rev-vdW-DF2//PBE0-D3(BJ) run on gas-phase reaction NbH3Cp2 → NbH2Cp2 + H (remark: not checked against measurements) finished: reaction enthalpy Δ_rH at T = 298 K = 266.6 kJ mol⁻¹
RPBE + transition-state theory with r2SCAN vibrations run on HfSi2 (hafnium disilicide) (Cmcm), Si vacancy (VSi) (remark: the same calculation in r2SCAN missed its lab check on diffusion in compounds) finished: log10 of the defect diffusion coefficient along the a axis in cm²/s at 300 °C = -13.2
PBE0-D3(BJ) run on gaseous Mn(EtCp)2 (remark: a ground state's spin is unsure) finished: energy of the sextet relative to the doublet = -19.6 kJ/mol
DFT-r2SCAN run on substitutional Ga on an Hf site near the amorphous HfO2/amorphous InGaZn4O7 interface, 6.1 Å deep in the a-HfO2 layer measured from interface 1, bonded to 7 O (remark: one site in one model; shallow levels aren't counted; includes a wider rearrangement of the stack) finished: preferred charge state for a Fermi level at the valence band top of amorphous InGaZn4O7 = 1 e, stable charge state with the Fermi level at the conduction band minimum of a-InGaZn4O7 = -1 e
r2SCAN ΔSCF on r2SCAN+rVV10 geometries run on β-Si3N4(0001) with 6.0 NH2 and 6.0 NH per nm², C atom (in C2H5Zn; bonded to 3 H and C) of the adsorbed product of the step N-H* + ZnEt2 → N-ZnEt* + C2H6, coverage 0.67 per nm² (remark: not checked against measurements; the product may have lower forms) finished: core-level C 1s binding-energy shift (relative to C bonded to 3 H and C in gaseous ZnEt2) = -1.62 eV, initial-state part of the C 1s shift (relative to C bonded to 3 H and C in gaseous ZnEt2) = -0.59 eV, final-state (screening) part of the C 1s shift (relative to C bonded to 3 H and C in gaseous ZnEt2) = -1.03 eV
ωB97M-V/SMD//B3LYP-D4 run on reaction HBr + Te(GeH3)(GeH2OH) → TeH(GeH3) + GeH2Br(OH) in aqueous solution, in pure water, 1 M undissociated molecules, continuum solvation only (remark: checked against only a few measurements) finished: Δ_rG(25 °C) = -29.4 kJ mol⁻¹, reaction electronic energy = -20.8 kJ mol⁻¹
r2SCAN ΔSCF on r2SCAN+rVV10 geometries run on hydroxylated monoclinic ZrO2(-111), with 4.5 bridging OH per nm², surface Zr atom (bonded to 6 O, and to Cl of the adsorbate; 1.5 Å below the adsorbate-free surface's top heavy atom; one of 2 alike) beside the adsorbed product of the step O-H* + HfCl4 → O-HfCl3* + HCl, coverage 0.75 per nm² (remark: its lab check passed, but had no case like this; its calibration, in a metal, may not carry over; the product may have lower forms; less sure for a transition metal in a compound) finished: Zr 3d5/2 binding energy (referenced to the vacuum level of the adsorbate-free surface, calibrated to one measured line) = 185.97 eV
DFT-PBEsol run on Rh (Fm-3m), Al on Rh's site at the 1/2⟨110⟩ edge dislocation, Burgers vector 1/2⟨110⟩, line along ⟨112⟩, glide plane (111), one defect per 9.3 Å of line finished: nearest-neighbor distance of Al at the dislocation core = 2.49 angstrom, Löwdin atomic charge of Al at the dislocation core = -0.45 e, separation between the most favourable binding site and the centre of the dislocation core = 2.9 angstrom, Voronoi excess volume of its most favourable core site before segregation = -2.1 %
harmonic transition-state theory on optB88-vdW//rev-vdW-DF2 run on the reaction Co(tmeda)(C2H5)Cl* → Co(tmeda)(C2H4)Cl* + H* on Al/Co-terminated CoAl(110), tmeda: tetramethylethylenediamine (remark: the same calculation in rev-vdW-DF2 missed its lab check on barriers; the program warned about an electronic state) finished: log10 of the forward rate coefficient in s⁻¹ at 200 °C = 10.5, log10 of the forward rate coefficient in s⁻¹ at 300 °C = 10.9, log10 of the forward rate coefficient in s⁻¹ at 400 °C = 11.3
HSE06 ΔSCF on r2SCAN+rVV10 geometries run on bare GaN(10-10) surface, Si atom (in C2H6ClSi; bonded to 2 C and Cl, and to N of the surface) of reacted SiMe3Cl (split into C2H6ClSi (on Ga and N) and CH3 (on Ga)), θ = 1.01 nm⁻² (remark: its lab check passed, but had no case like this; other products may be lower) finished: Si 2p3/2 binding energy (referenced to the vacuum level of the adsorbate-free surface, calibrated to one measured line) = 106.77 eV
DFT-r2SCAN run on amorphous In-Ga oxide (In:Ga = 1:2), O atom (bonded to 1 In and 2 Ga; to 2 In and 2 Ga without the defect; 3.88 Å from the defect) at interstitial H (charge +1; as a hydroxyl; nearest metals Ga at 2.5 Å, In at 2.6 Å, In at 2.6 Å, In at 2.9 Å and In at 2.9 Å) (remark: such values missed their lab check; a learned potential made the glass; includes a lasting rearrangement of the glass) finished: electric quadrupole coupling constant C_Q of the O-17 nucleus = 3.14 MHz, electric field gradient asymmetry parameter = 0.18
RPBE on r2SCAN geometries run on an extra Sn atom in amorphous Ti42C17N41, relaxed from the largest voids, mean over sites (remark: the same calculation in r2SCAN missed its lab check; a learned potential made the glass; some hops end in hardly any well; the glass settled further at some sites; single hops understate the barrier to diffusion) finished: minimum migration energy for one hop = 1.35 eV, insertion energy at the transition state of the easiest hop, with respect to bulk Sn = 2.85 eV
r2SCAN+rVV10 with HSE06 band edges run on h-boron nitride, C dopant on a N site (CN) (remark: a further charge may be stable; this method missed its lab check) finished: maximum stable charge state = 0.00 e, lowest stable charge state q = -1 e
r2SCAN with half a core hole run on glassy In2O3, O atom (neighbours In at 2.16 Å (which has 5 O), In at 2.16 Å (5 O), In at 2.17 Å (5 O), In at 2.24 Å (7 O)), quenched structure 1 without defects, reorganized into a lower-energy form, spectrum broadened by 1 eV, energy scale aligned using the measured ZnO peak (remark: not checked against measurements; a learned potential made the glass) finished: maximum cross-section σ_max of the 1st of 2 O K-edge absorption peaks = 1.32 Mb, cross section at the 2nd of 2 maxima in the O K-edge NEXAFS = 0.86 Mb
ωB97X-V run on reactant complex of the gas-phase protolysis Ni(acac)2 + CH3OH → Ni(CH3O)(acac) + Hacac, triplet; Hacac: acetylacetone (enol), acac: acetylacetonate finished: total Hirshfeld charge of the reactant 1 fragment = -0.16 e, α minus β electron population on the first reactant's atoms = 1.97
PBEsol ΔSCF on r2SCAN+rVV10 geometries run on dehydrated amorphous SiO2 with strained, exposed Si sites and 1.4 free OH/nm², O atom (bonded to C and Hf; one of 2 alike) of intact adsorbed Hf(OMe)4, θ = 0.69 nm⁻² (remark: not checked against measurements; one small patch, and a learned potential made the glass; the surface is metastable, as it has a lower form; at best metastable, as a reacted form is lower) finished: O 1s core-level shift with respect to O bound to C and Hf in gaseous hafnium tetramethoxide = 1.01 eV
r2SCAN with semicore states run on low-density a-InGaZnO4 model with ρ = 5.24 g·cm⁻³, Ga atom (bonded to 4 O at 1.79 to 1.91 Å), quenched sample no. 8, free of defects (remark: such values missed their lab check; a learned potential made the glass) finished: ⁷¹Ga C_Q = -23.9 MHz
DFT (LDA) run on Pca2₁ ZrO2 with 3.12% Sr on cation sites, compensated by vacancies on 1.56% of O sites, lattice-matched to the polar phase's (111) plane under -2% biaxial strain, own minimum-energy orientation, cation disorder from a single Zr31SrO63 SQS (remark: not checked against measurements) finished: shortest cell edge in the pseudocubic setting = 4.987 angstrom, intermediate edge length of the pseudocubic cell = 5.020 angstrom, long-axis lattice parameter of the pseudocubic cell = 5.180 angstrom
r2SCAN with semicore states run on amorphous In-Zn-O with In:Zn = 1:3, O atom (bonded to 2 In and 2 Zn at 1.99 to 2.18 Å) (the lower in coupling of 2 such), quenched sample no. 3, free of defects (remark: such values missed their lab check; a learned potential made the glass) finished: electric quadrupole coupling constant C_Q of the O-17 nucleus = -1.88 MHz
scalar-relativistic ωB97M-V run on free pair of neutral technetium and tantalum atoms, lowest-lying state found, measured from the free-atom dissociation limit (remark: not checked against measurements; lacks spin-orbit coupling, which matters here) finished: interaction energy at a separation of 1.8 Å = -2.734 eV, interaction energy at a separation of 2 Å = -3.451 eV
r2SCAN+rVV10 run on H2S/zb-ZnS(110) (one molecule per top-layer Zn, 1/3 dissociated into SH and H), band of the S-H stretch of SH2 bonded to Zn (the 5th highest in wavenumber of 6 such; one mode per cell), simulation cell of 1.2 nm² finished: bond length averaged over the stretching bonds = 1.374 angstrom, Cartesian interatomic force constant along the bond = 18.8 eV/Å²
r2SCAN on r2SCAN+rVV10 geometries run on amorphous Al2O3 with 7.2 OH per nm², surface O atom (bonded to Al, and to P of the adsorbate; level with the adsorbate-free surface's top heavy atom) beside reacted PCl3 (split into Cl2P (on O) and HCl (with H from the slab, with no bond to the surface)), coverage 0.90 per nm² (remark: one small patch, and a learned potential made the glass; the surface is metastable, as it has a lower form; other products may be lower) finished: O Bader charge (ground state) = -1.55 e, final-state partial charge on O from Bader analysis, including the charge of the core hole = -0.90 e
HSE06 on r2SCAN+rVV10 geometries run on Ti-doped monoclinic HfO2 (P21/c) with 6.25% of cation sites substituted, lattice-matched to the polar phase's (001) plane under -3% biaxial strain, own minimum-energy orientation, cation disorder from a single Hf30Ti2O64 SQS (remark: not checked against measurements) finished: energy relative to the polar orthorhombic Pca2_1 film = -65.3 meV per formula unit
DFT-PBEsol run on polar orthorhombic (Pca21) ZrO2 with Er on 18.8% of the cation sites and compensating vacancies on 4.69% of the O sites, stress-free, one quasi-random Zr26Er6O61 cell, single domain, axis 1 the long one and 3 along the polarization as counted from fluorite (remark: not checked against measurements; the polar phase is strongly distorted; a more distorted form of the stress-free polar phase is lower) finished: elastic modulus C11 = 296 GPa, elastic modulus C22 = 367 GPa, elastic modulus C33 = 372 GPa, elastic modulus C23 = 128 GPa, elastic modulus C13 = 101 GPa, elastic modulus C12 = 121 GPa
r2SCAN+rVV10 run on zb-AlN:B with B on 16.7% of cation sites, 0 GPa, Al40B8N48 quasirandom supercell, single configuration (remark: not checked against measurements) finished: cell length a = 4.246 angstrom
PBEsol (partly with r2SCAN force constants) + T-matrix and Boltzmann transport run on rutile germania (P42/mnm), Y dopant on a Ge site (YGe), net charge -1 per defect, number density 1 x 10^20/cm^3, scattering by free charge carriers excluded (remark: the same calculation in r2SCAN missed its lab check on dopants that give free carriers; rough, as an atom is too loosely held to be harmonic) finished: average phonon-defect scattering rate at 1.5 THz due to the mass difference only = 0.010 ns⁻¹, average phonon-defect scattering rate at 2 THz due to the mass difference only = 0.035 ns⁻¹, average phonon-defect scattering rate at 3 THz due to the mass difference only = 0.25 ns⁻¹, average phonon-defect scattering rate at 4 THz due to the mass difference only = 1.7 ns⁻¹, average phonon-defect scattering rate at 6 THz due to the mass difference only = 4.7 ns⁻¹, average phonon-defect scattering rate at 8 THz due to the mass difference only = 2.6 ns⁻¹
DFT-HSE06 run on 4H-SiC (P63mc), Au on Si's site, in its lowest form at each charge (remark: not checked against measurements) finished: change in defect formation energy at -1.5% volumetric strain under hydrostatic deformation, charge state 0 = 194 meV, change in defect formation energy at +1.5% volumetric strain under hydrostatic deformation, charge state 0 = -188 meV, E_form(ε_biax = -2%) − E_form(ε_biax = 0), (001) plane, q = 0 = 446 meV, E_form(ε_biax = +2%) − E_form(ε_biax = 0), (001) plane, q = 0 = -449 meV, change in defect formation energy at -1% strain under uniaxial stress along [100] for charge state 0, most favorable orientation = 86 meV, change in defect formation energy at +1% strain under uniaxial stress along [100] for charge state 0, most favorable orientation = -91 meV
a mean-field microkinetic model on r2SCAN+rVV10//rev-vdW-DF2 (worse than guessing on published processes) run on thermal ALD of RhSi on Si-terminated MnP-type RhSi(011) (axes b < a < c) from RhCl3, then SiH2Cl2, doses: 10 Pa for 2 s then 100 Pa for 10 s, with 5 s purges (remark: this model missed its lab check; growth from the precursor alone may be false; some by-products' volatility is assumed; saturation is unsure, as dense layers rebuild the surface; unlimited, CVD-like growth from an endless supply of gas; the amount may depend on the film's assumed reach) finished: net growth per cycle of rhodium at a deposition temperature of 300 °C = 30 atoms/nm², net growth per cycle of silicon at a deposition temperature of 300 °C = 30 atoms/nm²
DFT-HSE06 run on F occupying the oxygen site in amorphous 1:3:2 In-Ga-Zn oxide, O site originally coordinated by two Ga at 1.86 and 1.89 Å and one In at 2.19 Å (remark: a learned potential made the glass; not checked against measurements; one site in one model; includes a lasting rearrangement of the glass) finished: transition level ε(+/−) measured down from the CBM = -0.24 eV
r2SCAN-D4/SMD//B3LYP-D4 run on aqueous cleavage of the Si-O bond of Si(CH2SiH3)(OH)2-OSiH3 (a cluster model of a low-k film or a silane's monolayer) by H3PO4, 3 extra explicit H2O, [etchant] = 1 M, associative alternative to the lowest pathway found (remark: this method missed its lab check) finished: ΔG‡ at 25 °C (maximum rise in G from the reactants or any prior minimum) = 73.2 kJ mol⁻¹
RPBE on rescaled r2SCAN geometries run on MoSi2 (molybdenum disilicide) (I4/mmm), free-standing (001) nanofilm (thickness 1.17 nm), 9-atomic-layer slab, Si-terminated on both sides, unrelaxed spacing of 1.29 Å to the subsurface Mo layer, ordered H adlayer of 9.7 atoms/nm² on the top surface finished: DOS(E_F) normalised by the number of atoms in the conductor = 0.472 states/(eV atom)
DFT-PBEsol run on Y-doped tetragonal (P42/nmc) ZrO2 with Y on 6.25% of cation sites and compensating vacancies on 1.56% of O sites, lattice-matched to the polar phase's (001) plane under -2% biaxial strain, own minimum-energy orientation, cation disorder from a single Zr30Y2O63 SQS (remark: not checked against measurements) finished: mean high-frequency relative permittivity = 5.51